First-principles data

Formula, Space group, System, Theory, "Nearest-neighbor distance of Ca at the dislocation core, charge state +2 [Å]", "Löwdin Q(Ca), core site, charge state +2 [e]", "Distance of the lowest-energy site from the dislocation core centre, charge state +2 [Å]", ΔV/V (Voronoi) of its most favorable site in the clean core (q = +2) [%]
Si, Fd-3m, "interstitial Ca at the perfect 60° dislocation, Burgers vector 1/2⟨110⟩, line along ⟨110⟩, glide plane (111), core structure: glide set, with a 5/7 ring and its core atoms paired along the line, one defect per 15.4 Å of line", r2SCAN meta-GGA, 2.84, 1.76, 0.9, 6.6